Simulation summary

With DFT (PBEsol), we obtain for a neutral Sn-on-Ca antisite (9-fold site) in Ca5Sn2Sb (I4/mcm) (32-atom cell, from the pure elements) an E_form of 1.08 eV.